First-principles data

1. CaCd2As2 (P-3m1): PBEsol lowest q = 0 optical phonon frequency ν_opt (minus sign if imaginary) 63.82 1/cm
2. strontium manganese zinc arsenide (Sr₂Mn₂ZnAs₃) (I4mm): SevenNet-0 (machine-learned potential) (remark: not the ground state) lowest q = 0 optical phonon frequency ν_opt (minus sign if imaginary) -144.3 1/cm
3. NbRuIrCo intermetallic (Pmmm): PBEsol lowest q = 0 optical phonon frequency ν_opt (minus sign if imaginary) 146.2 1/cm
4. Ge7Sn (P3m1), +3% biaxial strain in the (0001) plane, other dimensions held: GFN1-xTB (tight binding) lowest q = 0 optical phonon frequency ν_opt (minus sign if imaginary) 35.98 1/cm
5. cadmium telluride (CdTe), biaxially strained by +1.5% in the (001) plane: PBEsol+D3 lowest q = 0 optical phonon frequency ν_opt (minus sign if imaginary) 145.0 1/cm
6. ordered Ge₀.₂₅Si₀.₇₅ (R3m): GFN1-xTB (tight binding) lowest q = 0 optical phonon frequency ν_opt (minus sign if imaginary) 79.61 1/cm
7. CsBrF₆ (R3̄), -0.75% strain applied along the [0001] axis: PBEsol lowest q = 0 optical phonon frequency ν_opt (minus sign if imaginary) 39.07 1/cm, one-third of the trace of the high-frequency dielectric tensor 2.403, static refractive index n(0) averaged over directions 1.550, signed birefringence (n_ε − n_ω) 0.025
8. La2Cl3Br3 (P-6): PBEsol lowest q = 0 optical phonon frequency ν_opt (minus sign if imaginary) 77.26 1/cm
9. calcium zinc oxide (CaZn₃O₄) (Pm): MACE-MPA-0 (machine-learned potential) lowest q = 0 optical phonon frequency ν_opt (minus sign if imaginary) 81.36 1/cm
10. magnesium beryllium phosphide (MgBe₂P₂) (P3̄m1): PBEsol lowest q = 0 optical phonon frequency ν_opt (minus sign if imaginary) 161.8 1/cm, one-third of the trace of the high-frequency dielectric tensor 9.750, static refractive index n(0) averaged over directions 3.122, signed birefringence (n_ε − n_ω) 0.046
11. ordered In₀.₅Al₀.₅Sb (P4̄m2), -0.5% strain applied along the [100] axis: PET-MAD-S 1.6 (machine-learned potential) lowest q = 0 optical phonon frequency ν_opt (minus sign if imaginary) 48.19 1/cm
12. hafnium molybdenum silicide (HfMoSi) (P3m1): PET-OMAD-S (machine-learned potential) lowest q = 0 optical phonon frequency ν_opt (minus sign if imaginary) 123.6 1/cm
13. PbSi₃C₄ (R3m): SevenNet-0 (machine-learned potential) lowest q = 0 optical phonon frequency ν_opt (minus sign if imaginary) 45.29 1/cm
14. FeSi-type OsSi: PBE lowest q = 0 optical phonon frequency ν_opt (minus sign if imaginary) 121.7 1/cm
15. hexagonal WC, biaxially strained by -0.5% in the (0001) plane: PET-OMat-S (machine-learned potential) lowest q = 0 optical phonon frequency ν_opt (minus sign if imaginary) 572.6 1/cm
16. AgCu₂In intermetallic (F4̄3m): PBEsol lowest q = 0 optical phonon frequency ν_opt (minus sign if imaginary) 115.8 1/cm